Calculated properties

Calculations on orthorhombic LiCrCl4 [Imma] (300 K) with r2SCAN+U yield a lattice thermal conductivity within one 100 nm grain (a) of 4.3 W/(m K), a lattice thermal conductivity within one 100 nm grain (b) of 1.0 W/(m K) and a lattice thermal conductivity within one 100 nm grain (c) of 1.1 W/(m K).
Calculations on orthorhombic ordered CaTe0.8Se0.2 [Immm] (600 K) with r2SCAN+rVV10 yield a lattice thermal conductivity within one 100 nm grain (a) of 2.2 W/(m K), a lattice thermal conductivity within one 100 nm grain (b) of 2.6 W/(m K) and a lattice thermal conductivity within one 100 nm grain (c) of 1.7 W/(m K).
Calculations on hexagonal YNbN2 [P63/mmc] (600 K) with r²SCAN yield a lattice thermal conductivity within one 100 nm grain (a) of 24 W/(m K), a lattice thermal conductivity within one 100 nm grain (b) of 24 W/(m K) and a lattice thermal conductivity within one 100 nm grain (c) of 13 W/(m K).
Calculations on tetragonal CoAsO4 [I41md] (600 K) with r2SCAN+U yield a lattice thermal conductivity within one 100 nm grain (a) of 8.8 W/(m K), a lattice thermal conductivity within one 100 nm grain (b) of 8.8 W/(m K) and a lattice thermal conductivity within one 100 nm grain (c) of 16 W/(m K).
With r2SCAN+U, we obtain for triclinic Mg2InMoO6 [P1] (300 K) a lattice thermal conductivity within one 100 nm grain (a) of 4.0 W/(m K), a lattice thermal conductivity within one 100 nm grain (b) of 4.1 W/(m K) and a lattice thermal conductivity within one 100 nm grain (c) of 4.1 W/(m K).
With r²SCAN, we obtain for olivine-type NaTmGeO4 (600 K) a lattice thermal conductivity within one 100 nm grain (a) of 1.8 W/(m K), a lattice thermal conductivity within one 100 nm grain (b) of 2.6 W/(m K) and a lattice thermal conductivity within one 100 nm grain (c) of 1.9 W/(m K).
With r²SCAN, we obtain for orthorhombic CuCrHfS4 [Imma] (600 K) a lattice thermal conductivity within one 100 nm grain (a) of 2.2 W/(m K), a lattice thermal conductivity within one 100 nm grain (b) of 2.2 W/(m K) and a lattice thermal conductivity within one 100 nm grain (c) of 1.4 W/(m K).
With r²SCAN, we obtain for monoclinic BaPt2P3 [P21/c] (300 K) a lattice thermal conductivity within one 100 nm grain (a) of 1.8 W/(m K), a lattice thermal conductivity within one 100 nm grain (b) of 2.1 W/(m K) and a lattice thermal conductivity within one 100 nm grain (c) of 1.2 W/(m K).
With r²SCAN, we obtain for hexagonal SrSb2O6 [P63/mcm] (600 K) a lattice thermal conductivity within one 100 nm grain (a) of 4.9 W/(m K), a lattice thermal conductivity within one 100 nm grain (b) of 4.9 W/(m K) and a lattice thermal conductivity within one 100 nm grain (c) of 2.1 W/(m K).
Calculations on rhombohedral ZnSe [R3m] (300 K) with r²SCAN yield a lattice thermal conductivity within one 100 nm grain (a) of 7.5 W/(m K), a lattice thermal conductivity within one 100 nm grain (b) of 7.5 W/(m K) and a lattice thermal conductivity within one 100 nm grain (c) of 6.8 W/(m K).
Calculations on rhombohedral KZn4AsP2 [R-3m] (300 K) with r²SCAN yield a lattice thermal conductivity within one 100 nm grain (a) of 1.8 W/(m K), a lattice thermal conductivity within one 100 nm grain (b) of 1.8 W/(m K) and a lattice thermal conductivity within one 100 nm grain (c) of 0.52 W/(m K).
Calculations on Ba2ZnSe3 [Pnma] (at 300 K) with r2SCAN+rVV10 yield a lattice thermal conductivity within one 100 nm grain (a) of 0.94 W/(m K), a lattice thermal conductivity within one 100 nm grain (b) of 1.7 W/(m K) and a lattice thermal conductivity within one 100 nm grain (c) of 0.92 W/(m K).